{"formula": "monoclinic HfO₂", "sg": "P2₁/c", "case": "Lu substituting for Hf complexed with F substituting for O, on the O site with 3 Hf neighbours at a mean 2.08 Å, net spin 0 μB at charge 0 and 1 μB at charge -1", "xc": "DD-r2SCAN", "remark": "depends on the cell's size; the host also self-traps holes; such values missed their lab check", "vertical emission energy for radiative hole capture at charge state -1 [eV]": 5.04}
{"formula": "beta-Ga₂O₃", "sg": "C2/m", "case": "H interstitial complexed with Li substituting for Ga, on the Ga site with 4 O neighbours at a mean 1.84 Å, net spin 2 μB at charge +1 and 1 μB at charge 0", "xc": "HISS", "remark": "such values missed their lab check", "E_em for electron capture at q = +1 (vertical, if radiative) [eV]": 2.23, "vertical photoionization energy for electron emission from charge state 0 [eV]": 5.11}
{"formula": "ordered Hf₀.₅Zr₀.₅O₂", "sg": "Pc", "case": "Al substituting for Hf, net spin 1 μB at charge 0 and 0 μB at charge -1", "xc": "DD-r2SCAN", "remark": "the same atoms are lower as another defect; the host also self-traps holes; such values missed their lab check", "vertical emission energy for radiative hole capture at charge state -1 [eV]": 0.13, "vertical valence-band-to-defect transition energy, initial charge 0 [eV]": 3.03}
{"formula": "bixbyite In2O3", "sg": "Ia-3", "case": "Co on In's site, on the In site with 6 O neighbours at a mean 2.18 Å, net spin 4 μB at charge 0 and 3 μB at charge -1", "xc": "DFT-r2SCAN", "remark": "the spin is unsure; a lower electronic state was found; one charge would lose its carrier to a band; the host also self-traps holes; such energies were too low in their lab check", "vertical emission energy for radiative hole capture at charge state -1 [eV]": 1.04}
{"formula": "α-Al₂O₃", "sg": "R3̄c", "case": "Co substituting for Al, net spin 0 μB at charge 0 and 1 μB at charge -1, in a metastable form at charge -1", "xc": "DFT-HSE06", "remark": "a lower electronic state was found; such energies were too low in their lab check", "E_em for electron capture at q = 0 (vertical, if radiative) [eV]": 2.71, "vertical photoionization energy for electron emission from charge state -1 [eV]": 5.64, "vertical emission energy for radiative hole capture at charge state -1 [eV]": 2.48, "vertical valence-band-to-defect transition energy, initial charge 0 [eV]": 5.41}
{"formula": "monoclinic ZrO₂", "case": "Pd substituting for Zr, net spin 1 μB at charge -1 and 0 μB at charge -2, in a metastable form at charge -2", "xc": "HISS", "remark": "a lower electronic state was found; such values missed their lab check", "E_em for electron capture at q = -1 (vertical, if radiative) [eV]": 1.34, "vertical photoionization energy for electron emission from charge state -2 [eV]": 3.64}
{"formula": "zinc-blende GaAs", "case": "Ga-site vacancy complexed with Be substituting for Ga, net spin 2 μB at charge -2 and 1 μB at charge -3", "xc": "DFT-HSE06", "remark": "the pair isn't bound at some charges; such energies were too low in their lab check", "E_em for electron capture at q = -2 (vertical, if radiative) [eV]": 0.46, "vertical photoionization energy for electron emission from charge state -3 [eV]": 0.81, "vertical emission energy for radiative hole capture at charge state -3 [eV]": 0.54, "vertical valence-band-to-defect transition energy, initial charge -2 [eV]": 0.89}
{"formula": "hexagonal GaN", "case": "F interstitial complexed with a Ga-site vacancy, net spin 1 μB at charge -1 and 0 μB at charge -2", "xc": "HISS", "remark": "such values missed their lab check", "E_em for electron capture at q = -1 (vertical, if radiative) [eV]": 0.88, "vertical photoionization energy for electron emission from charge state -2 [eV]": 2.38, "vertical emission energy for radiative hole capture at charge state -2 [eV]": 1.68, "vertical valence-band-to-defect transition energy, initial charge -1 [eV]": 3.18}
{"formula": "B4 ZnO", "case": "vanadium substituting for Zn, net spin 1 μB at charge +2 and 2 μB at charge +1", "xc": "HISS", "remark": "such values missed their lab check", "E_em for electron capture at q = +2 (vertical, if radiative) [eV]": 0.66, "vertical photoionization energy for electron emission from charge state +1 [eV]": 3.23, "vertical emission energy for radiative hole capture at charge state +1 [eV]": 0.23, "vertical valence-band-to-defect transition energy, initial charge +2 [eV]": 2.80}
{"formula": "cubic Y2O3", "sg": "Ia-3", "case": "vanadium (V, which isn't a vacancy) on Y's site, on the Y site with 6 O neighbours at a mean 2.28 Å, net spin 2 μB at charge 0 and 3 μB at charge -1", "xc": "DFT-HSE06", "remark": "the host also self-traps holes; such energies were too low in their lab check", "vertical emission energy for radiative hole capture at charge state -1 [eV]": 2.78, "vertical valence-band-to-defect transition energy, initial charge 0 [eV]": 5.34}
{"formula": "diamond cubic Si", "sg": "Fd3̄m", "case": "substitutional Pt impurity complexed with a substitutional In impurity, net spin 1 μB at charge 0 and 0 μB at charge -1", "xc": "DD-r2SCAN", "remark": "such values missed their lab check", "E_em for electron capture at q = 0 (vertical, if radiative) [eV]": 0.27, "vertical photoionization energy for electron emission from charge state -1 [eV]": 0.58, "vertical emission energy for radiative hole capture at charge state -1 [eV]": 0.57, "vertical valence-band-to-defect transition energy, initial charge 0 [eV]": 0.88}
{"formula": "hexagonal La2O3", "sg": "P-3m1", "case": "Co on La's site, net spin 4 μB at charge 0 and 3 μB at charge -1", "xc": "DD-r2SCAN", "remark": "such values missed their lab check", "E_em for electron capture at q = 0 (vertical, if radiative) [eV]": 2.17, "vertical photoionization energy for electron emission from charge state -1 [eV]": 4.83}
{"formula": "diamond (C)", "case": "substitutional Re impurity, net spin 1 μB at charge 0 and 0 μB at charge -1", "xc": "DFT-r2SCAN", "remark": "such energies were too low in their lab check", "E_em for electron capture at q = 0 (vertical, if radiative) [eV]": 1.66, "vertical photoionization energy for electron emission from charge state -1 [eV]": 1.73, "vertical emission energy for radiative hole capture at charge state -1 [eV]": 2.63, "vertical valence-band-to-defect transition energy, initial charge 0 [eV]": 2.70}
{"formula": "2H-AlN", "case": "Na substituting for Al, net spin 3 μB at charge +1 and 2 μB at charge 0", "xc": "DD-r2SCAN", "remark": "the spin is unsure; such values missed their lab check", "E_em for electron capture at q = +1 (vertical, if radiative) [eV]": 4.47, "vertical photoionization energy for electron emission from charge state 0 [eV]": 5.95, "vertical emission energy for radiative hole capture at charge state 0 [eV]": 0.69, "vertical valence-band-to-defect transition energy, initial charge +1 [eV]": 2.17}
{"formula": "α-quartz SiO2", "sg": "P3221", "case": "C on O's site next to interstitial Cu, net spin 1 μB at charge +2 and 2 μB at charge +1", "xc": "HISS", "remark": "may be a broken-symmetry spin state; the spin is unsure; such values missed their lab check", "E_em for electron capture at q = +2 (vertical, if radiative) [eV]": 6.19, "vertical photoionization energy for electron emission from charge state +1 [eV]": 8.60, "vertical emission energy for radiative hole capture at charge state +1 [eV]": 0.37, "vertical valence-band-to-defect transition energy, initial charge +2 [eV]": 2.78}
{"formula": "anatase TiO₂", "case": "vanadium substituting for Ti, net spin 0 μB at charge +1 and 1 μB at charge 0", "xc": "DD-r2SCAN", "remark": "the host also self-traps holes; such values missed their lab check", "vertical emission energy for radiative hole capture at charge state 0 [eV]": 1.28, "vertical valence-band-to-defect transition energy, initial charge +1 [eV]": 3.31}